compound; space group; case; method; remark; electron affinity χ [eV]
In₄AlP₄Sb; Imm2; (010) slab, thickness t = 8.4 Å; PBEsol; -; 4.09
CaI₂ (calcium iodide); R-3m; 2D slab, thickness of 2 layers; r²SCAN+D3(BJ); -; 2.77
MgAl₂GeN₄; I-42m; (100) slab, thickness t = 4.5 Å; HSE06; -; 6.09
wolframite indium niobate; -; (010) slab, thickness t = 11.6 Å; HSE06; -; 3.16
CuBiSF₂; Cmcm; (110) slab, thickness t = 14.7 Å; HSE06; -; 3.05
CoC₄N₂H₄Cl₂; -; neutral point defect N_{C} in a sheet, 26-atom host supercell; PBEsol; doubtful; 4.08
CeH₂P₂O₆; P-3m1; 2D slab, thickness of 3 layers; r²SCAN+D3(BJ); -; 5.32
La₃CuO₆; -; (110)-cut slab, thickness ≈ 10 Å, indices referred to the ordered cell, S substituted for the outermost O; WC; -; 5.12
SnPtS2Se2; Cm; sheet, 1 layer; LDA; doubtful; 4.69
FrNa2P; Pmmn; (100) surface, 9.9 Å film; r2SCAN; -; 2.34
Mg₃SeTe₂; Cc; (010) slab, thickness t = 20.0 Å; HSEsol; -; 3.22
InGeS₃; -; point defect Zn_{In} in a sheet, 1 of 8 replaced; HSE06; doubtful: the k-mesh, or the interpolation on it, may be too coarse; 6.53